DFT results

Within PET-MAD-S 1.6 (machine-learned potential), HfZrTiS₃Se₃ in Cm, no. 8 (remark: doubtful: it includes the strain energy of another functional's geometry) is found to have a formation energy referenced to the Cm phases of HfZr₂S₃Se₃ and HfTi₂S₃Se₃ of 9.507 meV per atom.